melt-quenched amorphous InGaZnO4 (quench rate 3 K/ps), O atom (neighbours Zn at 1.91 Å (which has 4 O), Zn at 1.93 Å (4 O), In at 2.12 Å (5 O); H at 2.28 Å; 2.28 Å from the defect) at interstitial H (charge 0; as H on metal; nearest metals Zn at 1.7 Å, In at 2.4 Å, Ga at 2.5 Å, Ga at 2.6 Å and In at 3.0 Å) by r²SCAN (remark: a learned potential made the glass; this form is never the stable one in HSE06) => isotropic ¹⁷O hyperfine coupling -42.0 MHz, principal ¹⁷O hyperfine value (smallest in size) -10.0 MHz, principal ¹⁷O hyperfine value (middle in size) -10.0 MHz, principal ¹⁷O hyperfine value (largest in size) -105 MHz